DFT (LDA) predicts that Ge2NiF6 in #147 has a m_e* of 2.18 m0.
HSE03 predicts that Ir2CdAl in P4/mmm has a calculated electronic band gap of 0.00 eV.